Simulation summary

Task: estimate the HSE06 result for a (010) film of HfVO4 (about 13 Å thick ({110} on the underlying tetragonal axes), with Se for the outermost O).
Answer: theoretical E_gap 0.0 eV

Task: estimate the r2SCAN+SOC result for ZrSiC2(11-20) (P3m1) (6.6-Å-thick slab).
Answer: theoretical E_gap 0.3 eV

When Na3Sb (hexagonal, P63/mmc) is measured, the band gap is 1.1 eV (n-type photocathode).
Task: estimate the HSE06@PBE result for Na3As-type Na3Sb(0001) (4.8-Å-thick slab).
Answer: theoretical E_gap 1.1 eV

Q: What does HSE06 give for InSc2N3 (P-3m1)?
A: The theoretical E_gap is 2.1 eV.